GGA-PBEsol gives Sc2InN3 (P4/mmm) (+4.5% uniaxial strain along [001]) (remark: without LO-TO splitting) a highest Γ-point phonon frequency of 559 cm-1.